B₂MgTe₄ (I4/m) by HSE06 => mean electron effective mass 0.34 electron masses
ilmenite zinc metastannate by PBEsol => mean electron effective mass 0.19 electron masses
FH₄Na₅ (R3̄m), (0001) plane strained biaxially by -0.5% by mBJ => mean electron effective mass 0.66 electron masses
C₈H₈ClNO₆ (P1̄), at a pressure of 4 GPa by LDA => mean electron effective mass 2.24 electron masses
Ga₇InSSe₇ (P3m1) by rev-vdW-DF2 => mean electron effective mass 0.10 electron masses
Al₁₅La₃O₃₇Zr₅ (Cc) by PBEsol (remark: doubtful: the cell isn't fully relaxed) => mean electron effective mass 3.50 electron masses
LaLuO₃ (lanthanum lutetium oxide) (P3m1) by r2SCAN => mean electron effective mass 1.16 electron masses
AlO₃Si (P3̄1m), (0001) plane strained biaxially by +1.5%, remaining dimensions unchanged by r2SCAN (remark: doubtful) => mean electron effective mass 1.16 electron masses
CsAg2AuS2 (C2/c), on the lattice of RbAg2AuS2 by r2SCAN => mean electron effective mass 0.48 electron masses
ClN₃O₃Ru (P6₃mc) by rVV10 (remark: doubtful) => mean electron effective mass 7.91 electron masses
MgSnN₂ (magnesium tin nitride) (Cm) by TPSS => mean electron effective mass 0.10 electron masses
C₁₃H₆S₁₂ (P1̄) by rVV10 => mean electron effective mass 2.16 electron masses
Al₅As₂PSb₂ (I4̄m2), with the lattice vectors of Ga₅PAs₂Sb₂ by rSCAN => mean electron effective mass 0.24 electron masses
CBr₄ (carbon tetrabromide) (I4̄2m), at a pressure of 1 GPa by LDA => mean electron effective mass 0.83 electron masses
Ca₃N₃Nb (Cmcm) by PBEsol => mean electron effective mass 0.73 electron masses
C₅H₈Te₃ (C2/c), at a pressure of 2 GPa by LDA => mean electron effective mass 0.64 electron masses
C₁₄H₁₄I₆Sn (Cc), at a pressure of 3 GPa by LDA (remark: doubtful: the gap is so narrow that the bands may be inverted) => mean electron effective mass 0.28 electron masses
HgMgTe₂ (C2/c) by PBEsol => mean electron effective mass 0.31 electron masses
C₂N₂Te₂ (P2₁2₁2₁), at a pressure of 1 GPa by r2SCAN+D3(BJ) => mean electron effective mass 1.57 electron masses
vacancy-ordered double perovskite Br₆Rb₂Se by PBEsol+D3 => mean electron effective mass 0.42 electron masses
C₈H₁₈N₄O₆ (P2₁/c), at a pressure of 0.5 GPa by r2SCAN+rVV10 => mean electron effective mass 4.40 electron masses
C₁₄H₂₆NiO₆ (P1̄) by r2SCAN+rVV10 (remark: doubtful) => mean electron effective mass 5.63 electron masses
Au₂MoO₄ (Fd3̄m) by r2SCAN => mean electron effective mass 1.17 electron masses
C₂H₅N₃S₃ (Cc) by OFR2 => mean electron effective mass 2.91 electron masses
Ag2MgSnSe2Te2 (C2) by r2SCAN => mean electron effective mass 0.09 electron masses
Al₂Mg₂S₂Se₃ (P3̄m1) by AK13 => mean electron effective mass 0.51 electron masses
AgBC4N4 (P-43m), +1.6% uniaxial strain along [001] by PBEsol => mean electron effective mass 2.78 electron masses
Hg₃S₄Sn (P4̄3m), (001) plane strained biaxially by +1% by PBEsol (remark: doubtful: the gap is so narrow that the bands may be inverted) => mean electron effective mass 0.29 electron masses
AsCl₄Rb (C2) by PBEsol => mean electron effective mass 1.08 electron masses
LiCN (Pnma) by MN15-L => mean electron effective mass 2.03 electron masses
Al₄CO₄ (aluminum tetraoxycarbide) (Cmc2₁), uniaxial [001] strain of +0.5% by r2SCAN => mean electron effective mass 0.39 electron masses
Ga₆InN₇ (R3m) by r2SCAN => mean electron effective mass 0.15 electron masses